{"compound": "La2SnBr2", "space_group": "R-3m, No. 166", "system": "+2% biaxial strain parallel to (0001), zero out-of-plane strain", "method": "r²SCAN+D3(BJ)", "energy relative to the unstrained cell [meV/atom]": 6.801, "mean in-plane stress, positive in tension [GPa]": 1.461}
{"compound": "CaLaAuCd", "space_group": "F-43m, No. 216", "method": "DFT (PBEsol)", "elastic constant C44 [GPa]": 25.41, "Poisson's ratio (Hill average)": 0.334, "longitudinal speed of sound in a polycrystal [km/s]": 3.306, "transverse speed of sound in a polycrystal [km/s]": 1.651, "elastic Debye temperature [K]": 186.4}
{"compound": "SrMoWS6", "space_group": "C2, No. 5", "method": "TASK", "calculated band gap [eV]": 0.8}
{"compound": "ordered Ta1.5Nb0.5O5", "space_group": "Cm, No. 8", "system": "ε_biax = +0.8% in the (001) plane", "method": "DFT (PBEsol)", "energy relative to the unstrained cell [meV/atom]": 2.632, "mean in-plane stress, positive in tension [GPa]": 3.998}
{"compound": "Mg2LuTaO6", "space_group": "R3, No. 146", "method": "DFT (PBEsol)", "bulk modulus [GPa]": 156}
{"compound": "CrTl", "space_group": "Fd-3m, No. 227", "method": "DFT (PBEsol)", "volume [Å³ per atom]": 20}
{"compound": "C28H12F4N4O2S2", "space_group": "P-1", "system": "at 3 GPa", "method": "DFT-LDA", "remark": "doubtful: the gap is so narrow that the bands may be inverted", "mean electron mass [electron masses]": 1.36}
{"compound": "CaO2", "space_group": "I4/mmm", "method": "DD-RSH-CAM", "calculated band gap [eV]": 7.3}
{"compound": "Sb2AsS2", "space_group": "C2/m", "system": "+3% biaxial strain in the (100) plane", "method": "HSE06+D3", "longest distance from As to its first shell of neighbours [Å]": 2.704, "strain normal to the (100) plane [%]": -1.618}
{"compound": "Co3Ag4Cu5", "space_group": "P3m1, No. 156", "method": "rVV10", "remark": "doubtful: it includes the strain energy of another functional's geometry", "energy of formation [eV per atom]": 0.2}
{"compound": "Ti2Pt3S4Se6", "space_group": "P3m1", "system": "at 2 GPa", "method": "GFN1-xTB (tight binding)", "calculated band gap [eV]": 0.0}
{"compound": "Pt2CoAl3", "space_group": "P4/mmm", "method": "PET-OMat-S (machine-learned potential)", "remark": "without LO-TO splitting", "top optical phonon [cm⁻¹]": 344}